Ti₇Nb₉ (P4̄3m)
functional: DFT (r2SCAN)
ρ: 6.84 g/cc
energy above the convex hull of competing phases: 34 meV atom⁻¹
atomization energy per atom: 5.63 eV/atom
DOS at E_F: 1.33 per eV per atom

Tl5Fe3O7 (P1)
functional: DFT (r2SCAN)
ρ: 7.22 g/cc